{"compound": "bilayer with PtSe2 below and ZrSSe above, AbC CaB stacking, ZrSSe layered S-Zr-Se from the bottom", "system": "stacking notation starts at the bottom, capitals mark anions, common in-plane lattice imposed on the layers", "method": "r2SCAN+rVV10", "remark": "not checked against measurements", "E − E(AbC AbC) [meV per unit cell]": 86.65, "interlayer separation measured between the facing planes of atoms [angstrom]": 3.672, "potential step (top vacuum minus bottom vacuum) [mV]": -160.5}
{"compound": "untwisted (0°) bilayer GeI2 in the AbC BcA registry", "system": "site letters run upward through the stack, cations lowercase and anions uppercase", "method": "optB86b-vdW", "remark": "not checked against measurements; sensitive to the choice of valence shells", "E − E(AbC AbC) [meV per unit cell]": 4.52, "interlayer separation measured between the facing planes of atoms [angstrom]": 3.408}
{"compound": "a parallel bilayer of CdI2-type ZnBr2 on ZrS2 in AbC CaB stacking", "system": "sites lettered from the bottom, anions in capitals, strained to a common lattice", "method": "LDA", "remark": "not checked against measurements", "E − E(AbC AbC) [meV per unit cell]": 54.38, "interlayer separation measured between the facing planes of atoms [angstrom]": 3.541, "potential step (top vacuum minus bottom vacuum) [mV]": 183.5}
{"compound": "bilayer with ZrS2 below and ZrSSe above, AbC CaB stacking, ZrSSe layered Se-Zr-S from the bottom", "system": "stacking notation starts at the bottom, capitals mark anions, common in-plane lattice imposed on the layers", "method": "LDA", "remark": "not checked against measurements", "E − E(AbC AbC) [meV per unit cell]": 82.33, "interlayer separation measured between the facing planes of atoms [angstrom]": 3.390, "potential step (top vacuum minus bottom vacuum) [mV]": 120.2}
{"compound": "heterobilayer of SnSSe atop SnSe2 obtained from AbC CaB stacking by shifting the upper layer 5/6 of the cell's long diagonal, S-Sn-Se from the bottom", "system": "strain-matched to a common lattice, stacking letters run upward with anion sites capitalized, AbC AbC falls at 1/3", "method": "r2SCAN+rVV10", "remark": "not checked against measurements", "E − E(AbC AbC) [meV per unit cell]": 58.72, "interlayer separation measured between the facing planes of atoms [angstrom]": 3.542, "potential step (top vacuum minus bottom vacuum) [mV]": 294.5}
{"compound": "AbC BcA-stacked HfSSe/ZrS2 heterobilayer with HfSSe on top, ordered S-Hf-Se from the bottom", "system": "stacking notation starts at the bottom, capitals mark anions, common in-plane lattice imposed on the layers", "method": "HSE06-D3(BJ) on r2SCAN+rVV10 geometries", "remark": "not checked against measurements; sensitive to the layer spacing, which this method didn't relax", "E − E(AbC AbC) [meV per unit cell]": 30.75}
{"compound": "parallel bilayer of CdI2-type ZnBr2 on SnS2 with its upper layer shifted 5/6 of the cell's long diagonal from AbC CaB stacking", "system": "strain-matched to a common lattice, stacking letters run upward with anion sites capitalized, AbC AbC falls at 1/3", "method": "r2SCAN+rVV10", "remark": "not checked against measurements", "E − E(AbC AbC) [meV per unit cell]": 38.56, "interlayer separation measured between the facing planes of atoms [angstrom]": 3.563, "potential step (top vacuum minus bottom vacuum) [mV]": 41.5}
{"compound": "a parallel bilayer of CdI2-type ZnBr2 on ZrSe2 in AbC BcA stacking", "system": "sites lettered from the bottom, anions in capitals, strained to a common lattice", "method": "HSE06-D3(BJ) on r2SCAN+rVV10 geometries", "remark": "not checked against measurements; sensitive to the layer spacing, which this method didn't relax", "E − E(AbC AbC) [meV per unit cell]": 16.09}
{"compound": "HfSSe (S-Hf-Se from the bottom) on HfS2 bilayer midway between AbC AbC and AbC BcA stacking", "system": "stacking notation starts at the bottom, capitals mark anions, common in-plane lattice imposed on the layers", "method": "HSE06-D3(BJ) on r2SCAN+rVV10 geometries", "remark": "not checked against measurements; sensitive to the layer spacing, which this method didn't relax", "E − E(AbC AbC) [meV per unit cell]": 34.21}
{"compound": "AbC BcA-stacked PtSSe/PtSe2 heterobilayer with PtSSe on top, ordered Se-Pt-S from the bottom", "system": "stacking notation starts at the bottom, capitals mark anions, common in-plane lattice imposed on the layers", "method": "optB86b-vdW", "remark": "not checked against measurements; sensitive to the choice of valence shells", "E − E(AbC AbC) [meV per unit cell]": 32.14, "interlayer separation measured between the facing planes of atoms [angstrom]": 3.083}